Si substituting for Ni at the Σ3 (112)[1-10] symmetric tilt grain boundary in CsCl-type NiAl, 4.98 solute atoms per nm²
functional: r²SCAN
remark: the solute changed the boundary's structure
minimum Si-Ni distance: 2.27 Å
minimum Si-Al distance: 2.47 Å
Q$_{Bader}$ of solute Si: -1.39 e
expansion normal to the boundary relative to the clean boundary: 0.22 Å